DFT results

Formula; Symmetry; System; Method; Remark; Result
aluminum indium gallium antimonide AlInGa2Sb4; No. 6; +1.6% equibiaxial strain in (001), other strain components zero; PBE; -; strain-induced change in total energy 4.763 meV atom⁻¹
indium gallium selenide InGaSe2; No. 160; +2% equibiaxial strain in (0001), other strain components zero; HSE06@PBE; -; calculated energy band gap 0.36 eV
AuAg2Cu2In7 intermetallic; No. 3; -; LAK; -; calculated energy band gap 0.00 eV
magnesium zinc oxide MgZn4O5; No. 160; -; rigid-ion Morse (force field); without LO-TO splitting; maximum zone-center phonon frequency (no LO-TO splitting) 697 cm⁻¹